| Compound | System | Method | Energy of mixing from BiIn2SbTe6 and BiSc2SbTe6 as such sheets [meV/atom] |
|---|---|---|---|
| Bi₂Sc₃InSb₂Te₁₂ | 2D sheet | GGA-PBE | 3.270 |